Calculations on an O atom (neighbours Ga at 1.83 Å (which has 4 O), Ga at 1.85 Å (4 O), Zn at 2.36 Å (5 O)) in amorphous mixed oxide of indium, gallium and zinc in the atomic proportions 1:3:6 (defect-free, quenched sample 5, 1 eV broadening, energy scale calibrated to ZnO's measured peak) with r2SCAN with half a core hole (remark: such values missed their lab check; a learned potential made the glass) yield an oxygen K-edge photoabsorption onset (defined by σ reaching 0.25 Mb) of 532.04 eV, a centroid energy of the O K-edge absorption spectrum between 528 and 548 eV of 538.59 eV, an O K-edge XAS peak position (1st of 4 peaks) of 535.2 eV, an energy position of oxygen K-edge XANES peak 2 of 4 of 536.4 eV, a position of the 3rd of 4 oxygen K-edge X-ray absorption peaks of 541.2 eV and an oxygen K-edge absorption peak energy (4th of 4 peaks) of 544.5 eV.

With r2SCAN with half a core hole, we obtain for an O atom (neighbours Ga at 1.81 Å (which has 4 O), Zn at 1.84 Å (4 O), Zn at 1.95 Å (4 O)) in amorphous Ga-Zn oxide (Ga:Zn = 2:1) (defect-free, quenched sample 5, 1 eV broadening, energy scale calibrated to ZnO's measured peak) (remark: such values missed their lab check; a learned potential made the glass) an oxygen K-edge photoabsorption onset (defined by σ reaching 0.25 Mb) of 532.59 eV, a centroid energy of the O K-edge absorption spectrum between 528 and 548 eV of 539.17 eV, an O K-edge XAS peak position (1st of 3 peaks) of 536.4 eV, an energy position of oxygen K-edge XANES peak 2 of 3 of 541.0 eV and a position of the 3rd of 3 oxygen K-edge X-ray absorption peaks of 545.3 eV.